First-principles data

hydroxylated wz-ZnO(0001) (5.6 μ-OH nm⁻²), N atom (bonded to 2 C and Hf, and to Zn of the surface; one of 2 alike) of intact adsorbed Hf(NMe2)4, adsorbed at a surface density of 0.92 × 10¹⁴ per cm² / r2SCAN on r2SCAN+rVV10 geometries (remark: the slab has an unscreened polarization field; a bond of the surface opens) / Bader charge on N in the ground state -1.26 e / Bader charge of N with the core hole (hole charge included) -1.20 e / increase in the adsorbate's Bader electron population with the core hole (an overestimate of the charge transfer) 0.23
elementary step HCOOH* → HCO* + OH* on Mo(321) at an I precoverage of 5.4 nm⁻², 1.11 nm² surface supercell / r2SCAN+rVV10//rev-vdW-DF2 (remark: the same calculation in rev-vdW-DF2 missed its lab check on clean surfaces' barriers; the layer rearranges into a higher form than its reference, and a lower one may exist; any barrier to entering the layer is left out) / ETS − E(gas-phase reactant) -0.41 eV
•Si≡O3 defect near the interface of SiO2 on Si-strained Si0.75Ge0.25(001), 3.6 Å into the amorphous SiO2 from interface 2, total charge 0, reaction: Si-H + NH3 → Si-NH2 + H2 / RPBE + transition-state theory with a kT/h prefactor (remark: one path at one site in one model; the reactants have a lower arrangement; not checked against measurements) / log10 of the forward rate constant (s⁻¹) from the ZPE-corrected barrier at 125 °C 0.0 / log10 of the forward rate constant (s⁻¹) from the ZPE-corrected barrier at 400 °C 5.5
Zr–O bond cleavage in Zr(OH)2F-OZr(OH)3 (a cluster model of ZrO2) by HF2⁻ in aqueous solution, microsolvated by 3 additional H2O, etchant at 1 M, associative route (new group binds the metal first), not the lowest identified / ωB97M-V/C-PCM//B3LYP-D4 (remark: this method missed its lab check; the metal has fewer neighbors than in many solids, so may react far more easily than its film; the metal may hold too few waters; ωB97M-V's barriers on metals are below measured ones; forms with a further bridge, which can be much lower, were left out) / activation free energy at 25 °C (largest rise from the reactants or any earlier minimum) 70.4 kJ mol⁻¹
TiSi2 (Cmcm), Hf migration by the vacancy mechanism, on Ti's site, paired with a vacancy of Ti, axes a < c < b / r²SCAN (remark: this method missed its lab check) / activation energy of diffusion at a fixed vacancy concentration 5.61 eV
RhO(EtCp) adsorbed on Rh(100) / optB88-vdW//rev-vdW-DF2 (remark: the same calculation in rev-vdW-DF2 missed its lab check; a bond is so stretched that an adsorbate may be little more than its pieces) / formation energy ΔEf with respect to solid rhodium and gaseous CH4, H2O and H2 5.60 eV
H⁺ release from aqueous [Bi(C2O4)(H2O)6]⁺ yielding dissolved [Bi(C2O4)(OH)(H2O)3] plus 2 H2O, ligand, in any protonation state: oxalate / ωB97M-V/SMD//B3LYP-D4 with 12 explicit outer waters (remark: this method missed its lab check; the method's mean absolute error on like measurements is 1.6 log units) / negative base-10 logarithm of the acid dissociation constant at 25 °C 6.3 / standard Gibbs free energy change for the reaction at 25 °C 35.7 kJ mol⁻¹
protonolysis reaction MoCl3F(g) + HF(g) → MoCl2F2(g) + HCl(g) / transition-state theory with Eckart tunneling on PW6B95-D3(BJ)//ωB97X-D3(BJ) (remark: the same calculation in ωB97M-V missed its lab check on rates) / log₁₀ of the second-order rate constant (cm³ molecule⁻¹ s⁻¹) in the infinite-pressure limit at 100 °C -19.6 / log₁₀ of the second-order rate constant (cm³ molecule⁻¹ s⁻¹) in the infinite-pressure limit at 200 °C -18.2 / log₁₀ of the second-order rate constant (cm³ molecule⁻¹ s⁻¹) in the infinite-pressure limit at 300 °C -17.2 / log₁₀ of the second-order rate constant (cm³ molecule⁻¹ s⁻¹) in the infinite-pressure limit at 400 °C -16.5
the reaction Ru(chd)(CO)3* → Ru(chd)(CO)2* + CO* on Al-terminated RuAl(100) precovered with 22.3 Ru per nm², 1.61 nm² cell, chd: 1,3-cyclohexadiene / optB88-vdW//rev-vdW-DF2 (remark: the same calculation in rev-vdW-DF2 missed its lab check on clean surfaces' barriers; the barrier may be too high, as the path starts above the reactants' lowest state; the search may have missed a lower arrangement of the layer; it binds differently on the clean surface) / ETS(covered) − ETS(clean), both relative to the gas phase -3.66 eV
CuAu-type GaInAs2, Si–Be complex (SiIn–BeGa), In and Ga in alternate (001) planes (the real alloy is mostly random), charge 0, C1 symmetry, local vibrational mode: the highest of 6 / r²SCAN / fractional contribution of the defect's beryllium atom to the kinetic energy of the mode 0.93 / mode kinetic energy fraction on As at 2.30 Å from the defect Be atom (higher value of 2 such neighbors) 0.03 / kinetic energy distribution (KED) fraction for the more weakly contributing of 2 As atoms located 2.30 Å from the defect Be 0.03 / angle of the mode eigenvector to the crystallographic c axis at the defect's beryllium atom 47 degrees
β-Si3N4 (P6_3/m), vanadium dopant on a Si site, charge 0, spin 1/2, about Cs symmetry, nucleus: Si with 4 N at 1.72 to 1.73 Å, 3.08 Å from the atom with the most spin / DD-PBE0 on HSE06 geometries (remark: the isotropic part lacks core polarization) / ²⁹Si Fermi contact term -15.1 MHz / A_dip(²⁹Si) (A∥ = A_iso + 2A_dip) -1.40 MHz
amorphous indium gallium zinc oxide with an atomic ratio of In:Ga:Zn = 1:4:1, O atom (bonded to 2 Ga and 1 Zn at 1.84 to 1.96 Å), pristine, quenched model 3 / HSE06 on r2SCAN geometries (remark: such values missed their lab check; a learned potential made the glass) / ¹⁷O quadrupolar coupling constant C_Q 5.65 MHz